Simulation summary

BaYAuTe3 in Cmcm by PBEsol -> transverse speed of sound in a polycrystal 1.585 km/s, elastic Debye temperature 168.7 K
triclinic CdGaAlSeS2Te in P1, #1 by PBEsol -> transverse speed of sound in a polycrystal 2.123 km/s, elastic Debye temperature 239.9 K
Al2SSe2 in Imm2 by rev-vdW-DF2 -> transverse speed of sound in a polycrystal 2.545 km/s, elastic Debye temperature 291.7 K
Cu2GaAlSe3S in P1 by PET-OMat-S (machine-learned potential) -> transverse speed of sound in a polycrystal 2.485 km/s, elastic Debye temperature 297.7 K